First-principles data

Formula	System	Functional	Remark	Shortest bond length of Y at its most favourable position at the domain wall [Å]	net Bader charge of Y at its preferred position at the wall [e]	Minimum Y bond length in the lower-energy domain [Å]	Bader charge on Y in the energetically favored domain [e]
Y_Hf–V_O pair at the 180° domain wall lying in the (110) plane of the polar o-phase (Pca2₁) of Hf$_{0.5}$Zr$_{0.5}$O$_{2}$	with the tetragonal pattern reversed and the polar layers in register, cations ordered in planes that alternate along c, charge +1, defect at (0, 0, 0) and (0.25, -0.25, -0.25) of the non-polar parent's cell, 3-fold O site, one defect per 74 Å² of wall	r2SCAN+rVV10	the defect changes its form as the wall passes	2.15	2.24	2.13	2.23